compound, symmetry, system, functional, remark, theoretical largest eigenvalue gap in the neighborhood of the Fermi level [eV], theoretical E_gap (HOMO-LUMO) [eV]
Mg2SnSiO6, R3, -, DFT-HSE06, -, 5.463, 5.463
AlGa2ScN4, P3m1, "neutral gallium vacancy (site 1 of 2), 32-atom supercell", revPBE, "doubtful: the moment doesn't fit the electron count, so bands are partly filled on this k-mesh", 2.048, 0.000
Ga8Se5S3, P3m1, -, PBE+D3(BJ), -, 0.975, 0.975
YSi2TaO8, I-4, -, DFT-r2SCAN, -, 3.849, 3.849